Computed values

* Cd5HgS3Se3 [No. 8]: LDA (remark: doubtful: the gap is so narrow that the bands may be inverted) directional harmonic mean hole mass ⟨1/mh*⟩⁻¹ 0.107 m_0